DFT results

Q: What does DFT-r2SCAN give for Ag3Ga2 (C2/m, No. 12)?
A: The ⟨d⟩ from the Ga site to its 13 NNs is 3.026 Å.

Q: What does DFT-r2SCAN give for CrGa (P21)?
A: The ⟨d⟩ from the Ga site to its 13 NNs is 2.835 Å.